Calculations on Ir growth on Ir(111) by thermal ALD with alternating Ir(EtCp)(chd) and NH$_{3}$ pulses (doses: 10 Pa for 2 s then 100 Pa for 10 s, with 5 s purges, chd: 1,3-cyclohexadiene) with a mean-field microkinetic model on optB88-vdW//rev-vdW-DF2 (worse than guessing on published processes) (remark: this model missed its lab check; the model has no sink for the precursor's carbon, so any that stays limits growth; no growth of Ir, with solid C favoured; that may be false, as this functional puts deposition too far uphill; not yet steady) yield a net per-cycle Ir growth at 100 °C of 0.00 atoms/nm².